{"compound": "gaseous TiCl2I⁺", "system": "singlet, cation of: dichloroiodotitanium", "method": "ωB97X-D3(BJ)", "distance from the titanium centre to a ligand chlorine atom [Å]": 2.101, "Ti–I distance [Å]": 2.422, "Cl–Ti–Cl interatomic angle [degrees]": 113, "Cl–Ti–I valence angle [degrees]": 112}
{"compound": "gas-phase formation of Ti(SiH3)Cl3 and HCl from TiCl4 and SiH4 by silylation", "method": "ωB97X-D3(BJ)", "Ti–Cl bond distance (reacting bond, first reactant) [Å]": 2.16, "BO_Mayer(Ti–Cl) of the reacting bond in reactant 1": 1.20, "Ti Hirshfeld charge (first reactant) [e]": 0.42, "length of the reacting H–Si bond in the second reactant [Å]": 1.48, "Mayer bond index for the H-Si bond that reacts in the second reactant": 0.96}